Calculated properties

Q: What does r²SCAN+SOC give for a neutral Hf interstitial in Hf4SiN2 in Cmcm (42-atom cell)?
A: The density of states N(E) averaged over approximately E_F ± 0.4 eV is 0.346 states/eV per atom.

Q: What does DFT (PBEsol) give for aluminum at the gallium position in hexagonal Cu1 Ga1 Mn1 in P6̄2m, No. 189 (1 in 9)?
A: The density of states N(E) averaged over approximately E_F ± 0.4 eV is 0.570 states/eV per atom, the DOS spin polarization near E_F is -39.15 %, the total spin moment per cell is 27.11 μB and the largest atomic spin magnetic moment is 3.031 μB.

Task: estimate the TASK result for hexagonal C2 Nb4 P1 Zn1 in P6̄m2, No. 187.
Answer: density of states N(E) averaged over approximately E_F ± 0.4 eV 0.294 states/eV per atom

Task: estimate the WC result for the (100) surface of orthorhombic Cd2 Mg1 S3 in Cmc2₁, No. 36 (18.4 Å film).
Answer: EA 4.01 eV

Task: estimate the SOGGA result for gallium at the silicon position in hexagonal Si1 Sr1 Zn1 in P6₃/mmc, No. 194 (1 in 8) (remark: doubtful: it includes the strain energy of another functional's geometry).
Answer: energy of substitution 0.48 eV

Task: estimate the r2SCAN meta-GGA result for As substituting for C (site 6 of 6) in GeSi3C3Sn in P1 (1 in 12).
Answer: a-axis length 3.373 angstrom, lattice parameter b 6.047 angstrom, c 11.86 angstrom, average distance from the impurity site to the 4 nearest atoms 2.375 angstrom and per-atom volume change ΔV/V_0 4.505 %

Q: What does HSE06 hybrid DFT give for magnesium at the indium position in orthorhombic Cr1 In1 Pd6 in Pmmm, No. 47 (1 in 4)?
A: The density of states N(E) averaged over approximately E_F ± 0.4 eV is 0.504 states/eV per atom, the DOS spin polarization near E_F is -20.94 %, the total spin moment per cell is 2.023 μB and the largest atomic spin magnetic moment is 3.621 μB.

Task: estimate the DFT (PBEsol) result for the (100) surface of tetragonal Cd2 Hg2 Te5 Zn1 in I4̄m2, No. 119 (4.5 Å film).
Answer: surface energy γ 0.20 J m⁻²

Task: estimate the MS0 result for orthorhombic Ge1 Ir1 Ti1 in Pnma, No. 62 (remark: doubtful: it includes the strain energy of another functional's geometry).
Answer: E_f -0.82 eV atom⁻¹

Task: estimate the SevenNet-l3i5 (machine-learned potential) result for rhombohedral Co2 Rh3 Ru3 in R3̄m, No. 166.
Answer: bulk elastic modulus 253 GPa

Task: estimate the r²SCAN+rVV10 result for Se substituting for Br (next to 6 K) in CsK2Br3 in P-3m1 (1 in 12).
Answer: energy of substitution 3.11 eV

Task: estimate the r²SCAN+D3(BJ) result for orthorhombic At3 La1 in Cmcm, No. 63.
Answer: a-axis length 4.498 angstrom, lattice parameter b 14.61 angstrom, c 10.40 angstrom, ρ 7.471 g/cc, mean nearest-neighbor separation 3.342 angstrom and mean spacing of neighbouring layers 7.305 angstrom

Task: estimate the r2SCAN meta-GGA result for monoclinic Ge1 Ir7 Ni1 Sn3 in Cm, No. 8.
Answer: atomic volume 15.4 Å³/atom

Task: estimate the DFT (PBEsol) result for the (001) surface of La5Ga2 in C2/c (4.3 Å film).
Answer: surface energy γ 1.04 J m⁻²

Q: What does HISS give for Cu4Ni2InSn in Imma?
A: The density of states N(E) averaged over approximately E_F ± 0.4 eV is 0.281 states/eV per atom.

Q: What does DFT (PBEsol) give for orthorhombic As1 Bi1 S3 in Pnma, No. 62?
A: The atomic volume is 22.6 Å³/atom.

Task: estimate the DFT (PBEsol) result for the (001) surface of monoclinic Gd1 O4 Ru1 in P2₁/c, No. 14 (10.8 Å film) (remark: not the ground state; doubtful).
Answer: net magnetization 1.21 μ_B/atom

Task: estimate the r²SCAN+rVV10 result for rhombohedral Pd3 Te2 in R32, No. 155.
Answer: density of states N(E) averaged over approximately E_F ± 0.2 eV 0.325 states/eV per atom

Task: estimate the r2SCAN meta-GGA result for a neutral V vacancy in V2RhPt in Cmmm (32-atom cell, from the pure elements).
Answer: formation energy E_f 2.56 eV

Q: What does DFT-LDA give for the (100) surface of monoclinic Pd4 Pt1 Ta2 in C2/m, No. 12 (4.4 Å film) (remark: doubtful: it includes the strain energy of another functional's geometry)?
A: The surface energy γ is 2.69 J m⁻².

Task: estimate the HSE06 hybrid DFT result for the (100) surface of orthorhombic Al1 Hf2 Si2 in Immm, No. 71 (7.7 Å film) (remark: doubtful: it includes the strain energy of another functional's geometry).
Answer: surface energy γ 1.86 J m⁻²

Q: What does r2SCAN meta-GGA give for the (001) surface of monoclinic Ba1 O3 Ti1 in P2₁/m, No. 11 (6.3 Å film)?
A: The EA is 1.07 eV.
Experimentally, Ba1 O3 Ti1 (P4mm) has an electron affinity of 3.82 eV.

Q: What does r²SCAN+SOC give for a neutral vacancy on the copper sublattice in tetragonal Cu2 Ga1 Ge1 La1 in I4mm, No. 107 (25-atom cell)?
A: The density of states N(E) averaged over approximately E_F ± 0.4 eV is 0.401 states/eV per atom.

Task: estimate the HSE12s result for orthorhombic Hf5 Zn1 in Cmmm, No. 65.
Answer: density of states N(E) averaged over approximately E_F ± 0.4 eV 0.805 states/eV per atom